formula; case; method; remark; isotropic hyperfine interaction constant of the ¹⁷O nucleus [MHz]; ¹⁷O HFC tensor principal value of least magnitude [MHz]; ¹⁷O hyperfine coupling Ayy (intermediate-magnitude principal value) [MHz]; ¹⁷O HFC tensor principal value of greatest magnitude [MHz]
amorphous InGaZnO4 (cooled at 270 K/ps); "O atom (neighbours Zn at 1.93 Å (which has 4 O), Zn at 2.02 Å (4 O), Zn at 2.02 Å (4 O), Zn at 2.18 Å (5 O); 2.42 Å from the defect) with the most spin in its sphere at interstitial H (charge 0; as H on metal; nearest metals Zn at 1.7 Å, Zn at 1.7 Å, Zn at 2.6 Å, Zn at 2.7 Å and Zn at 3.0 Å)"; LAK on r²SCAN geometries; "a learned potential made the glass; this form is never the stable one in HSE06"; -70.0; -32.0; -32.0; -147